Computed values

NiPtCo₂ in Cmmm, No. 65, -2.25% uniaxial strain parallel to [001] by PET-OMat-S (machine-learned potential) => volume per atom 12 Å3/atom
Cd₂Na₄CS₂ in P4/mmm, No. 123 by r2SCAN => ΔE_f -0.2 eV per atom